CuZrHf (space group P4/nmm, no. 129) was studied in LDA (remark: doubtful: it includes the strain energy of another functional's geometry), where its formation energy from the elements equals -0.13 eV atom⁻¹.
SnHgCu2S2Te2 (space group Fmm2, no. 42) was studied in LDA, where its formation energy from the elements equals -0.22 eV atom⁻¹.